{"formula": "Cu7Ag3", "sg": "P4/mmm", "xc": "DFT (r2SCAN)", "net magnetic moment μ [Bohr magnetons per atom]": 0.0}